Computed values

We ran DFT-HSE06 on substitutional Ga on an Hf site near the amorphous HfO2/amorphous InGaZn4O7 interface (a-HfO2 side, 1.0 Å from interface 1, site with 7 O nearest neighbors) (remark: one site in one model; a metastable level; includes a wider rearrangement of the stack; involves a charge at which the stack's own anions bond to each other; not converged with the cell's size; this method missed its lab check) and found that its thermodynamic transition level ε(+1/0) relative to the valence band maximum of amorphous InGaZn4O7 is 2.37 eV, its CTL (+1/0) depth below the a-InGaZn4O7 CBM is 0.10 eV, its thermodynamic transition level ε(+1/0) relative to the valence band maximum of amorphous HfO2 is 2.10 eV and its CTL (+1/0) depth below the a-HfO2 CBM is 3.45 eV.